According to HSE06, AuCu2In4 (space group P-1) has a computed band gap of 0.00 eV.
According to HSEsol, Ni3Cu2Al (space group P-3) has a near-Fermi-level density of states (DOS, window half-width ≈ 0.4 eV) of 0.439 states/eV per atom.